First-principles data

| Formula | Space group | Method | Remark | ΔE<sub>f</sub> [eV atom⁻¹] |
|---|---|---|---|---|
| Cs3 Hg3 P2 | R-3m, No. 166 | DFT (PBEsol) | - | -0.09 |
| Co3 Ti2 Zr1 | P4/mmm, No. 123 | MACE-MPA-0 (machine-learned potential) | - | -0.37 |
| Mn7 Ni1 | Pmmm, No. 47 | r2SCAN meta-GGA | doubtful: it includes the strain energy of another functional's geometry | 0.19 |
| Fe1 Ga3 Rh2 | P4/mmm, No. 123 | HSE06 hybrid DFT | - | -0.48 |